Simulation summary

* La8GeTe4S3 in R-3m: r2SCAN+rVV10 spectral reflectance R(λ) at 450 nm 26 %, spectral reflectance R(λ) at 550 nm 22 %, spectral reflectance R(λ) at 633 nm 20 %, spectral reflectance R(λ) at 650 nm 22 %
* HoMo6S8 in R-3: r²SCAN spectral reflectance R(λ) at 450 nm 39 %, spectral reflectance R(λ) at 550 nm 46 %, spectral reflectance R(λ) at 633 nm 46 %, spectral reflectance R(λ) at 650 nm 45 %
* Ga₃Ge₄Sr₂ in Cmce, no. 64: r²SCAN spectral reflectance R(λ) at 450 nm 61 %, spectral reflectance R(λ) at 550 nm 64 %, spectral reflectance R(λ) at 633 nm 67 %, spectral reflectance R(λ) at 650 nm 67 %
* Ni₄Y₃ in Immm, no. 71: r²SCAN spectral reflectance R(λ) at 450 nm 57 %, spectral reflectance R(λ) at 550 nm 59 %, spectral reflectance R(λ) at 633 nm 61 %, spectral reflectance R(λ) at 650 nm 61 %
* Rh₃ScZn₂ in P3̄m1, no. 164: r²SCAN spectral reflectance R(λ) at 450 nm 46 %, spectral reflectance R(λ) at 550 nm 50 %, spectral reflectance R(λ) at 633 nm 52 %, spectral reflectance R(λ) at 650 nm 52 %
* AgCa₅Pt₂ in I4/mcm, no. 140: r²SCAN spectral reflectance R(λ) at 450 nm 44 %, spectral reflectance R(λ) at 550 nm 59 %, spectral reflectance R(λ) at 633 nm 64 %, spectral reflectance R(λ) at 650 nm 64 %
* Mo₅PtV₆ in Immm, no. 71: r²SCAN spectral reflectance R(λ) at 450 nm 58 %, spectral reflectance R(λ) at 550 nm 59 %, spectral reflectance R(λ) at 633 nm 64 %, spectral reflectance R(λ) at 650 nm 64 %
* GeSiSr₂ in Amm2, no. 38: r²SCAN spectral reflectance R(λ) at 450 nm 40 %, spectral reflectance R(λ) at 550 nm 42 %, spectral reflectance R(λ) at 633 nm 35 %, spectral reflectance R(λ) at 650 nm 34 %
* H₆KN₂S in C2/c, no. 15: r2SCAN+rVV10 spectral reflectance R(λ) at 450 nm 9 %, spectral reflectance R(λ) at 550 nm 23 %, spectral reflectance R(λ) at 633 nm 34 %, spectral reflectance R(λ) at 650 nm 34 %
* Mg2TiRh3 in P4/mmm: r²SCAN spectral reflectance R(λ) at 450 nm 49 %, spectral reflectance R(λ) at 550 nm 48 %, spectral reflectance R(λ) at 633 nm 52 %, spectral reflectance R(λ) at 650 nm 54 %
* CaGe₂RhRu in I4̄m2, no. 119: r²SCAN spectral reflectance R(λ) at 450 nm 45 %, spectral reflectance R(λ) at 550 nm 45 %, spectral reflectance R(λ) at 633 nm 49 %, spectral reflectance R(λ) at 650 nm 49 %
* AsPt₅Zn in P4/mmm, no. 123: r²SCAN spectral reflectance R(λ) at 450 nm 66 %, spectral reflectance R(λ) at 550 nm 67 %, spectral reflectance R(λ) at 633 nm 68 %, spectral reflectance R(λ) at 650 nm 67 %
* B₂Rh₃Y in P6/mmm, no. 191: r²SCAN spectral reflectance R(λ) at 450 nm 46 %, spectral reflectance R(λ) at 550 nm 53 %, spectral reflectance R(λ) at 633 nm 57 %, spectral reflectance R(λ) at 650 nm 59 %
* CoFeTi₂ in Fm3̄m, no. 225: r²SCAN spectral reflectance R(λ) at 450 nm 51 %, spectral reflectance R(λ) at 550 nm 53 %, spectral reflectance R(λ) at 633 nm 55 %, spectral reflectance R(λ) at 650 nm 55 %
* SrRhPdAl5 in Imm2: r²SCAN spectral reflectance R(λ) at 450 nm 50 %, spectral reflectance R(λ) at 550 nm 54 %, spectral reflectance R(λ) at 633 nm 61 %, spectral reflectance R(λ) at 650 nm 63 %
* Y3Mg3Cu2Au in P-62m: r²SCAN spectral reflectance R(λ) at 450 nm 53 %, spectral reflectance R(λ) at 550 nm 69 %, spectral reflectance R(λ) at 633 nm 64 %, spectral reflectance R(λ) at 650 nm 63 %
* Au₃GaPd₄ in I4/mmm, no. 139: r²SCAN spectral reflectance R(λ) at 450 nm 55 %, spectral reflectance R(λ) at 550 nm 60 %, spectral reflectance R(λ) at 633 nm 64 %, spectral reflectance R(λ) at 650 nm 64 %
* MgTiRh2 in P4/mmm: r²SCAN spectral reflectance R(λ) at 450 nm 46 %, spectral reflectance R(λ) at 550 nm 47 %, spectral reflectance R(λ) at 633 nm 51 %, spectral reflectance R(λ) at 650 nm 52 %
* Sr2Pd4Ga3Si in P-4m2: r²SCAN spectral reflectance R(λ) at 450 nm 54 %, spectral reflectance R(λ) at 550 nm 70 %, spectral reflectance R(λ) at 633 nm 73 %, spectral reflectance R(λ) at 650 nm 73 %
* Nb₄Pd₂Ta₅ in C2/m, no. 12: r²SCAN spectral reflectance R(λ) at 450 nm 57 %, spectral reflectance R(λ) at 550 nm 62 %, spectral reflectance R(λ) at 633 nm 65 %, spectral reflectance R(λ) at 650 nm 65 %
* CGeTa₃ in Cmcm, no. 63: r²SCAN spectral reflectance R(λ) at 450 nm 49 %, spectral reflectance R(λ) at 550 nm 51 %, spectral reflectance R(λ) at 633 nm 57 %, spectral reflectance R(λ) at 650 nm 59 %
* B₃CoHf in Cmcm, no. 63: r²SCAN spectral reflectance R(λ) at 450 nm 47 %, spectral reflectance R(λ) at 550 nm 55 %, spectral reflectance R(λ) at 633 nm 54 %, spectral reflectance R(λ) at 650 nm 54 %
* Mg₄Pd₂Sr in P4₂/mnm, no. 136: r²SCAN spectral reflectance R(λ) at 450 nm 60 %, spectral reflectance R(λ) at 550 nm 69 %, spectral reflectance R(λ) at 633 nm 72 %, spectral reflectance R(λ) at 650 nm 74 %
* AuNiY in C2/m, no. 12: r²SCAN spectral reflectance R(λ) at 450 nm 54 %, spectral reflectance R(λ) at 550 nm 56 %, spectral reflectance R(λ) at 633 nm 57 %, spectral reflectance R(λ) at 650 nm 58 %